{"compound": "BP (110)/BeTe (110)", "method": "r2SCAN+rVV10 with HSE06 band edges", "valence-band edge of the film above that of the substrate [eV]": 0.22, "conduction-band edge of the film above that of the substrate [eV]": -0.22}